Computed values

WMo3S8 (Pmm2) / GFN1-xTB (tight binding) (remark: doubtful: it relaxed to a cell whose proportions differ from the given one's by over 8%) / effective mass of electrons 0.83 m_0
ZrGeO4 (C2/m) / GGA-PBEsol / effective mass of electrons 0.58 m_0